First-principles data

With DFT (PBE), we obtain for the C(N) defect in InGaNAs in R3m, No. 160 (on 1 of 7 sublattice sites) a DOS near EF (about ±0.4 eV) of 0.125 states/eV per atom.
Calculations on the Hf(Zr)⁰ defect in a sheet of HfZrS4 (cell size N_atoms = 36) with DFT (PBE) yield a CBM depth below vacuum of 5.23 eV.